transition state for the protolysis reaction ZrF4 + CH3CH(CH3)OH → Zr(CH3CH(CH3)O)F3 + HF in the gas phase, along the singlet reaction coordinate by ωB97X-D3(BJ) → Zr-F distance (breaking bond) 2.29 Å, Zr-F Mayer bond order (breaking bond) 0.35, H-O distance (breaking bond) 1.32 Å, H-O Mayer bond order (breaking bond) 0.31, Zr-O distance (forming bond) 2.04 Å, Zr-O Mayer bond order (forming bond) 0.66